- amorphous SiO2 with an amorphous HfO2 overlayer, O atom (bonded to 3 Hf at 2.05 to 2.08 Å; 4.7 Å into the amorphous HfO2 from the interface) in a stack: PBEsol ΔSCF on HSE06 geometries (remark: atoms' shifts narrowly missed their lab check; one small model of the interface) O 1s chemical shift from the average binding energy in the bulk-like region of the amorphous HfO2 -0.40 eV, O 1s binding energy shift without final-state screening, measured from the average line inside the amorphous HfO2 -0.40 eV, ΔBE(O 1s) from final-state screening (vs. a-HfO2 interior average) 0.00 eV
- reduced-density amorphous InGaZnO4 (ρ = 5.53 g cm⁻³), O atom (neighbours Ga at 1.90 Å (which has 4 O), Zn at 1.96 Å (5 O), In at 2.07 Å (4 O); 2.66 Å from the defect) at an O vacancy (charge 0; the missing O was bonded to 4 In; nearest metals In at 2.0 Å, In at 2.1 Å, In at 2.5 Å, In at 2.5 Å and Ga at 3.5 Å): HSE06 ΔSCF on r²SCAN geometries (remark: not checked against measurements; a learned potential made the glass) O 1s binding energy relative to the average for oxygen in the defect-free film 0.28 eV
- Si(100)(2×1) with 0.5 ML OH and 0.5 ML H paired on each dimer, with OH confined to one side of the row, O atom (in OH; bonded to H, and to Si of the surface; donating an H bond to O) of reacted H2O2 (split into 2 × OH (on Si)), surface concentration Γ = 0.85 nm⁻²: HSE06 ΔSCF on r²SCAN+rVV10 geometries (remark: not checked against measurements; other products may be lower) O 1s core-level shift (CLS) referenced to the O with H and O as bonded neighbors in isolated gas-phase H2O2 -4.32 eV
- amorphous oxide with a metal composition of In:Ga:Zn = 1:2:1, O atom (neighbours Ga at 1.80 Å (which has 4 O), In at 2.05 Å (6 O), In at 2.26 Å (5 O)), quenched, defect-free, sample ID 4: HSE06 ΔSCF on r²SCAN geometries (remark: not checked against measurements; a learned potential made the glass) O 1s binding energy relative to the average for oxygen in the defect-free film -0.43 eV
- monoclinic ZrO2, oxygen-site vacancy complexed with nitrogen on the oxygen site, charge +1, on the O site with 3 Zr at 2.05 to 2.16 Å and the O site with 4 Zr at 2.15 to 2.27 Å, atom: O with 4 Zr at 2.04 to 2.32 Å, 4.1 Å from the defect: r²SCAN ΔSCF (remark: such values missed their lab check) O 1s core-level shift relative to the same site in the perfect crystal 0.51 eV, O 1s core-level binding energy shift relative to the average over O sites in the perfect crystal 0.73 eV, O 1s BE shift due to initial-state effects, relative to the same lattice site in the pristine bulk 0.50 eV, core-hole screening component of the oxygen 1s XPS chemical shift vs. the same crystallographic site in the defect-free crystal 0.01 eV
- SiO2/Si(001) stack (structure 3), O atom (bonded to 2 Si at 1.62 to 1.64 Å with an angle of 131°; 3.9 Å from the defect's centre; 1.7 Å into the Si from the interface) at a regular Si-Si bond with added H (charge 0; spin moment 1 μB; 0.5 Å into the Si from the interface) in a stack: HSE06 ΔSCF (remark: atoms' shifts narrowly missed their lab check; one small model of the interface; the mean of any spin-split line; the passivant doesn't stay bonded at the defect; the named bond stays whole, and another breaks) ΔBE (O 1s, same atom, with defect minus without) 0.02 eV
- HfO2 on SiO2/Si(110), O atom (bonded to 3 Si at 1.77 to 1.96 Å; 2.0 Å from the defect's centre; 1.0 Å into the amorphous SiO2 from the Si/SiO2 interface at the channel's upper face) at a Si dangling bond (backed by three Si, a centre of the Pb family) (charge +1; 0.5 Å into the Si from the Si/SiO2 interface at the channel's upper face) in a stack: PBEsol ΔSCF on HSE06 geometries (remark: atoms' shifts narrowly missed their lab check; one small model of the interface) O 1s XPS peak shift on the binding-energy scale, measured from the mean position inside the defect-free amorphous SiO2 covering the top of the channel 0.82 eV, initial-state part of the O 1s shift (relative to the mean line inside the amorphous SiO2 on the channel's upper face without the defect) 1.96 eV, final-state (screening) part of the O 1s shift (relative to the mean line inside the amorphous SiO2 on the channel's upper face without the defect) -1.14 eV
- dehydrated a-SiO2 (strained, exposed Si sites, 1.4 free OH nm⁻²), O atom (bonded to H and C) of intact adsorbed HCOOH, surface concentration Γ = 0.69 nm⁻²: HSE06 ΔSCF on r²SCAN+rVV10 geometries (remark: not checked against measurements; one small patch, and a learned potential made the glass; the surface is metastable, as it has a lower form; at best metastable, as a reacted form is lower; less sure, as electrons probably drifted into a level that the hole pulls down) XPS chemical shift of O 1s vs. O bonded to H and C in the free HCOOH molecule 1.96 eV
- amorphous In-Ga-Zn oxide (In:Ga:Zn = 4:2:3), O atom (of a hydroxyl; neighbours In at 2.22 Å (which has 6 O), In at 2.29 Å (6 O), In at 2.36 Å (7 O); H at 0.971 Å; 0.97 Å from the defect) at interstitial H (charge +1; as a hydroxyl; nearest metals In at 2.7 Å, Ga at 2.7 Å, In at 2.8 Å, In at 2.8 Å and Ga at 3.2 Å): r²SCAN ΔSCF (remark: a learned potential made the glass; without the cell's charged background, about 0.2 eV higher per unit of positive charge) O 1s binding energy relative to the average for oxygen in the defect-free film 1.94 eV
- amorphous oxide with a metal composition of In:Ga:Zn = 5:1:3, O atom (of a hydroxyl; neighbours Ga at 1.96 Å (which has 4 O), In at 2.27 Å (6 O), In at 2.30 Å (6 O); H at 1.001 Å; 1.0 Å from the defect) at interstitial H (charge +1; as a hydroxyl; nearest metals Zn at 2.4 Å, In at 2.6 Å, Ga at 2.6 Å, In at 2.8 Å and In at 3.1 Å): HSE06 ΔSCF on r²SCAN geometries (remark: a learned potential made the glass; without the cell's charged background, about 0.2 eV higher per unit of positive charge) O 1s binding energy relative to the average for oxygen in the defect-free film 1.68 eV
- amorphous InGaZnO4 with an amorphous SiO2 overlayer, mean line of the regular O atoms inside the amorphous SiO2 in a stack: HSE06 ΔSCF (remark: one small model of the interface; includes this model's interface dipole) O 1s chemical shift from the average binding energy in the bulk-like region of the amorphous InGaZnO4 1.60 eV
- amorphous Al2O3 with an amorphous ZrO2 overlayer, mean line of the regular O atoms inside the amorphous Al2O3 in a stack: PBEsol ΔSCF on HSE06 geometries (remark: one small model of the interface; includes this model's interface dipole) O 1s chemical shift from the average binding energy in the bulk-like region of the amorphous ZrO2 0.85 eV